Computed values

Formula & Symmetry & System & Functional & Remark & Result \\
\hline
triclinic tetrathiafulvalene (C$_6$H$_4$S$_4$) & - & at 3 GPa & PBEsol+D3 & doubtful & average electron effective mass 2.64 m0 \\
ZnCaAsH & No. 166 & - & AM05 & - & calculated E$_g$^dir 1.819 eV \\
AlCdMg$_6$ & No. 123 & - & SevenNet-l3i5 (machine-learned potential) & without LO-TO splitting & top zone-centre optical mode 219 cm⁻¹ \\
IrNb$_9$ & No. 12 & - & PET-OMat-S (machine-learned potential) & - & wavenumber of the lowest-lying optical phonon at the Brillouin zone centre (negative if imaginary) 114.8 cm⁻¹ \\